crystal & space group & theory & formation energy per atom [eV/atom] & experiment \\
\hline
tetragonal PbF4 (lead tetrafluoride) & I4_1/a & GGA-PBE & -1.83 & PbF4 (I4/mmm): formation enthalpy -222.3 kcal/mol, or -1.928 eV/atom (single crystal, 298 K) \\
InOsO4 & P21212 & r2SCAN meta-GGA & -1.38 & - \\